First-principles data

GGA-PBEsol gives Cd4GaLa2SnZn2 in C222, no. 21 a D(E) averaged from about 0.2 eV below to about 0.2 eV above EF of 0.387 states/eV per atom.